Calculated properties

We ran hybrid DFT (HSE06) on the magnesium–scandium complex (Mg_Si–Sc_Si) in 4H-SiC (remark: another spin is within 0.1 eV) and found that its total magnetic moment in charge state +1 is 4 μ_B, its total magnetic moment in charge state 0 is 3 μ_B and its total magnetic moment in charge state -1 is 2 μ_B. When the nitrogen–silicon complex (N_O–Si_Hf) in monoclinic HfO2 is calculated with hybrid DFT (HSE06), the total magnetic moment in charge state +3 is 0 μ_B, the total magnetic moment in charge state +2 is 1 μ_B and the total magnetic moment in charge state -1 is 0 μ_B. We ran hybrid DFT (HSE06) on the phosphorus–sulfur complex (P_N–S_N) in GaN (gallium nitride) and found that its total magnetic moment in charge state +1 is 0 μ_B. When the calcium–nitrogen complex (Ca_Al–N_O) in corundum (Al2O3) is calculated with hybrid DFT (HSE06), the total magnetic moment in charge state 0 is 0 μ_B, the total magnetic moment in charge state -1 is 1 μ_B and the total magnetic moment in charge state -2 is 0 μ_B.